First-principles data

[RPBE on rescaled rev-vdW-DF2 geometries] interstitial fluorine in the subsurface region of stepped Ir(211), F adlayer at 5.5 at./nm² (4 at./cell), most weakly held atom buried at its energetically preferred site no more than 2.15 Å down, rest of the layer still on the surface (remark: the same calculation in rev-vdW-DF2 missed its lab check on pure metals; a host atom moved far off its site; metastable, as a structure with a displaced host atom lies lower): energy relative to adsorbed F = 4.93 eV